Formula & Symmetry & Method & Mean atomic volume [A^3/atom] \\
\hline
tetragonal Zr₈SbSi₇O₃₂ & I4̄ & PBE0 & 10 \\
rhombohedral Li₄Zr₃S₈ & R3̄m & r2SCAN meta-GGA & 20 \\